First-principles data

| compound | symmetry | method | V/N [A^3/atom] |
|---|---|---|---|
| CdZnO2 | #123 | LDA | 11.2 |